Ti₄Ir₃, (101̄0) slab, ~13 Å thick, outermost Ti replaced by Hf; r2SCAN meta-GGA (remark: doubtful: the average over energy may be far from the value at the Fermi level itself, and can even change the other way); density of states within about 0.2 eV of the Fermi energy 0.702 states/eV per atom
SnSi₃C₂Ge₂ (P3m1, trigonal); r2SCAN meta-GGA; calculated bandgap energy 0.00 eV
Li2US3 (C2/m), neutral S interstitial, 36-atom cell, from the pure elements; SevenNet-0 (machine-learned potential); defect formation energy 0.65 eV
Ga2AlSb3 (P63mc), (10-10) surface, 3.7 Å film; DFT (PBEsol); ionization potential (IP) 5.04 eV
SrRh2As2 (P21/c); r²SCAN-L; density of states within about 0.4 eV of the Fermi energy 0.430 states/eV per atom
RbNaZnS₂ (001) surface (C2/c, monoclinic), 10.6 Å thick; r²SCAN+SOC (remark: doubtful: it includes the strain energy of another functional's geometry); surface energy γ 0.33 J/m^2
D019 Ni₃In (0001) surface, 4.2 Å thick; DFT (PBEsol); density of states within about 0.2 eV of the Fermi energy 1.328 states/eV per atom; spin polarisation in the vicinity of the Fermi level -65.08 %; maximum atom-resolved spin moment 0.430 μ_B
BaTa₂O₆ (101̄1) surface (P3̄1m, trigonal), 10.7 Å thick; DFT (PBEsol); ionization potential (IP) 7.04 eV
Zr₂GaC (R3m, rhombohedral), Ge_{Ga} defect, 1/7 substitution; BEEF-vdW; substitution energy -0.36 eV
ferroelectric CsH₂AsO₄, Cl_{O} defect (site 1 of 2), 1/16 substitution; DFT-LDA; net spin magnetisation per cell 1 μ_B; maximum atom-resolved spin moment 0.208 μ_B
CsCeCdSe₃ (Cmcm, orthorhombic), Ba_{Cs} defect, 1/6 substitution; DFT (PBEsol); cell length a 4.374 angstrom; unit cell dimension b 15.38 angstrom; unit cell dimension c 11.23 angstrom; average of the 13 shortest interatomic distances from the doping site 3.852 angstrom; volume change per atom -2.506 %
YSc₆Se₇S (Pmm2, orthorhombic), pair in the far arrangement; LAK; density of states within about 0.4 eV of the Fermi energy 0.425 states/eV per atom
AgCu₃Al₆ (P3m1, trigonal), Pb_{Al} defect (site 2 of 6), 1/18 substitution; r2SCAN meta-GGA; cell length a 4.179 angstrom; unit cell dimension c 10.47 angstrom; average of the 8 shortest interatomic distances from the doping site 2.917 angstrom; volume change per atom 3.458 %
Mn₅FeGe₃ (P6₃/mcm, hexagonal), Cu_{Mn} defect (11-fold site), 1/20 substitution; HSE03; density of states within about 0.4 eV of the Fermi energy 0.349 states/eV per atom; spin polarisation in the vicinity of the Fermi level -47.09 %; net spin magnetisation per cell 73.43 μ_B; maximum atom-resolved spin moment 3.596 μ_B
V (Im3̄m, cubic), Sn_{V} defect, 1/32 substitution; r2SCAN meta-GGA; substitution energy -0.47 eV
Zr2MoB6 (P6/mmm); SevenNet-0 (machine-learned potential); K0 251 GPa